DFT results

At the PBEsol+SOC level, RhNi3(111) surface in Pm-3m (4.1 Å thick film) shows a density of states N(E) averaged over approximately E_F ± 0.2 eV of 1.590 states/eV per atom, a largest on-site spin moment of 0.897 Bohr magnetons and a highest atom-resolved orbital moment m_L in absolute value of 0.058 Bohr magnetons.